Computed values

BaGaSiH (No. 156), temperature: 300 by self-consistent phonons (a learned potential corrected by r2SCAN, on DFT's structure as the potential relaxed it when warm) -> SCPH lowest static phonon frequency of the superlattice at 300 K with an interatomic potential corrected to the r2SCAN level 42 cm-1, static ω of the softest cell-doubling phonon (T = 300 K, SCPH, r²SCAN-corrected ML potential) 67 cm-1, static ω(Γ) of the lowest optical branch at T = 300 K (SCPH, ML potential corrected to r2SCAN) 109 cm-1, SCPH static frequency of the lowest Γ-point optical mode (if polar) at 300 K with an r2SCAN-corrected MLIP 109 cm-1, vibrational anharmonicity σ at 300 K calculated by SCPH with an r2SCAN-corrected machine-learning force field 0.32, SCPH phonon free energy at 300 K using a machine-learned potential corrected to r2SCAN 25.5 meV atom⁻¹
Sc2SeS2 (C2/m), temperature: 300 by self-consistent phonons (a learned potential corrected by r2SCAN, on DFT's structure as the potential relaxed it when warm) -> SCPH lowest static phonon frequency of the superlattice at 300 K with an interatomic potential corrected to the r2SCAN level 52 cm-1, static ω of the softest cell-doubling phonon (T = 300 K, SCPH, r²SCAN-corrected ML potential) 58 cm-1, static ω(Γ) of the lowest optical branch at T = 300 K (SCPH, ML potential corrected to r2SCAN) 108 cm-1, vibrational anharmonicity σ at 300 K calculated by SCPH with an r2SCAN-corrected machine-learning force field 0.21, SCPH volume V at T = 300 K with an interatomic potential corrected to the r2SCAN level 22.52 A^3/atom, SCPH phonon free energy at 300 K using a machine-learned potential corrected to r2SCAN -3.5 meV atom⁻¹